Computed values

Crystal	System	Functional	Remark	Nuclear quadrupole coupling constant C_Q of ¹⁷O [MHz]	Asymmetry parameter of the nuclear quadrupole interaction
a-InGaZnO4 at a low density of 5.53 g/cm³	O atom (bonded to 4 In; 3.97 Å from the defect) at interstitial H (charge +1; as a hydroxyl; nearest metals Ga at 2.4 Å, In at 2.7 Å, Ga at 2.8 Å, Zn at 2.9 Å and In at 3.5 Å)	r²SCAN	such values missed their lab check; a learned potential made the glass	2.15	0.42